Simulation summary

ordered Ge0.5625Si0.4375 (space group #160), neutral Ge-site vacancy (V_Ge) (site 5 of 9), 48-atom host supercell by r2SCAN => theoretical E_LUMO − E_HOMO 0.000 eV